[DD-RSH-CAM] 2H-tungsten(IV) selenide, cerium incorporated on the tungsten sublattice: distance from the Ce atom to its nearest neighbour, Se (charge 0) = 2.70 Å, displacement of the Ce atom from the lattice site (charge 0) = 0.00 Å, distance from the Ce atom to its nearest neighbour, Se (charge -1) = 2.72 Å, displacement of the Ce atom from the lattice site (charge -1) = 0.02 Å